Os₂FeSn (Fm3̄m) by LDA → magnetic moment per atom 0.81 Bohr magnetons per atom